Computed values

Q: What does r2SCAN meta-GGA give for Li$_{17}$Zn$_{15}$N$_{16}$ (space group Cmm2) (species: N2, start: crystal) (remark: the crystal is unstable)?
A: The decomposition energy per N$_{2}$ released is -2.29 eV per molecule.